1. ZrSnSe4 [P2/m, no. 10]: LDA density of electronic states g(E) within roughly 0.2 eV on either side of the Fermi level 0.262 states/eV per atom